Calculations on the reaction Si-O + HF → Si-F + H-O of one molecule with one Si-O bond in non-crystalline silicon oxycarbide containing 9 atom % C but no H (simulation cell Si₄₂C₁₀O₆₄) (at the product geometry following scission of a representative 1.6 Å bond in a 131° Si–O–Si linkage, attacked Si originally attached to 3 O and 1 C, leaving-group O to 2 Si) with r2SCAN+rVV10 (remark: the glass is a bond-switching model; the attacked bond doesn't fully break) yield a q_Bader(attacked Si) of 3.16 e, a Bader charge on the leaving O atom of -1.51 e, a q_Bader(F of the molecule) of -0.87 e and a net Bader charge on the transferring H of 0.68 e.
Calculations on a Zn atom (with a share of the trapped electrons; neighbours O at 2.05, 2.07 and 2.21 Å; nearest metal Zn at 2.50 Å; 2.33 Å from the defect) at interstitial H (charge -1; as a hydroxyl; nearest metals Zn at 2.3 Å, Zn at 2.4 Å, Ga at 2.5 Å, Zn at 2.5 Å and Zn at 2.6 Å) in amorphous Ga-Zn oxide (Ga:Zn = 1:5) with r2SCAN meta-GGA (remark: such values missed their lab check; a learned potential made the glass; it may ionize in a larger cell; metals trap two of the electrons, and in HSE06 such forms are almost never as stable as charge +1; includes a lasting rearrangement of the glass) yield a ⁶⁷Zn quadrupolar coupling constant C_Q of 21.6 MHz and a ηQ of 0.74.
Calculations on the gas-phase dissociation NMe2Pr → CH3NCH2CH2CH3 + CH3 (parent molecule: N,N-dimethylpropylamine) with r2SCAN-D4//ωB97X-D3(BJ) (remark: not checked against measurements) yield a 0 K bond dissociation energy of 2.85 eV.
With r2SCAN meta-GGA, we obtain for an O atom (bonded to 3 In at 2.08 to 2.14 Å) in amorphous In-Ga-Zn oxide (In:Ga:Zn = 5:1:3) (defect-free, quenched sample 4) (remark: such values missed their lab check; a learned potential made the glass; the sign means little, as η is near 1) a C_Q(¹⁷O) of -4.98 MHz and a ηQ of 0.93.
Calculations on O⁻ formation from gaseous NO₂ by electron-induced ion-pair dissociation, leaving NO⁺ with r2SCAN-D4//ωB97X-D3(BJ) (remark: not checked against measurements) yield a thermodynamic energy threshold E_thr at 0 K of 11.71 eV.
With ωB97M-V//ωB97X-D3(BJ), we obtain for gaseous ZrCl2(NHMe) (name: dichloro(methylamido)zirconium) (remark: not checked against measurements) an adiabatic ionization potential of 6.95 eV.
Calculations on β-RuP4 (space group P-1) with rev-vdW-DF2 yield a minimum P-P distance of 2.173 angstrom and a minimum P-Ru distance of 2.329 angstrom.
With ωB97M-V without VV10//ωB97X-D3(BJ), we obtain for gaseous TeMeCl (name: chloro(methyl)tellurium) a magnitude of the dipole moment of 2.45 D.